Computed values

Formula; Symmetry; Case; Method; Remark; Result
OH-terminated amorphous SiO2 (4.1 OH nm⁻²); -; "reaction O-[C3H9Si]* + TaCl5 → O-TaCl4* + [C3H9Si]Cl at a full inhibitor layer of (dimethylamino)trimethylsilane (bound by SiMe3(NMe2) + H* → SiC3H9* + C2H7N; 2.8 per nm²), less one molecule per cell,, 1.45 nm² cell, gas at 10 Pa"; transition-state theory on r²SCAN+rVV10; "not checked against measurements; one patch of a glass that a learned potential made; the slab has a lower form; with estimated vibrations"; "log10 of the net rate per site in s⁻¹ at 250 °C, ignoring competing reactions -9.6; log10 of the net rate per site in s⁻¹ at 400 °C, ignoring competing reactions -7.6; log10 of the net rate per site in s⁻¹ at 550 °C, ignoring competing reactions -6.3"
CsCl-type MgRh; Pm-3m; -; PBEsol + Boltzmann transport with electron-phonon scattering; the same calculation in r2SCAN missed its lab check; "ρ_ph(295 K) 4.98 uOhm cm; electron mean free path λ at 295 K, from the ρλ product and the phonon-limited resistivity 15.3 nm"
gaseous Be(OMe)2; -; -; PBE0-D3(BJ); -; "molecular dipole 0.55 D; E_HOMO -7.72 eV; calculated HOMO–LUMO gap 7.44 eV; ZPE correction to the electronic energy 224.1 kJ/mol; standard-state entropy at 298 K 372 J/(mol K); ω of the strongest IR band (harmonic) 1631 1/cm"
OOH* dissociation to O2* + H* at the (111) surface of iridium; -; -; rev-vdW-DF2; not checked against measurements; Δ_rE for separately adsorbed species -0.48 eV